Simulation summary

| Crystal | Symmetry | System | Functional | Result |
|---|---|---|---|---|
| tetragonal Hf4PtAg | P4/mmm, tetragonal | - | DFT-LDA | density of states within about 0.2 eV of the Fermi level 0.491 states/eV per atom |
| orthorhombic Nb2Pd | Fmmm, orthorhombic | +0.5% biaxial strain in the (100) plane | HSE12s | density of states within about 0.2 eV of the Fermi level 0.569 states/eV per atom; mean Fermi velocity 6.093 10⁵ m/s; energy relative to the unstrained cell 0.439 meV/atom; mean in-plane stress, positive in tension 0.848 GPa |
| orthorhombic TaVAsP | Imm2, orthorhombic | - | rSCAN | density of states within about 0.2 eV of the Fermi level 0.201 states/eV per atom; mean Fermi velocity 2.818 10⁵ m/s |
| Pd4AuSn | C2/m | +1.5% uniaxial strain along [001] | DFT (PBEsol) | density of states within about 0.2 eV of the Fermi level 0.418 states/eV per atom; energy relative to the unstrained cell 1.236 meV/atom; uniaxial stress, positive in tension 1.537 GPa |